{"formula": "a-InGaZnO4 model prepared by cooling at 3 K/ps", "case": "Zn atom (bonded to 5 O at 2.00 to 2.27 Å), defect-free quenched configuration #4", "xc": "r2SCAN meta-GGA", "remark": "such values missed their lab check; a learned potential made the glass", "QCC C_Q for Zn-67 [MHz]": -20.0, "quadrupole asymmetry parameter η": 0.64}
{"formula": "gas-phase dissociative electron attachment e⁻ + ZrCl3(NEtMe) → ZrCl3⁻ + NEtMe", "xc": "B2GP-PLYP-D3(BJ)//ωB97X-D3(BJ)", "remark": "not checked against measurements; a ground state's spin is unsure; spin-contaminated", "minimum energy thermochemically required for the reaction at 0 K [eV]": 2.73}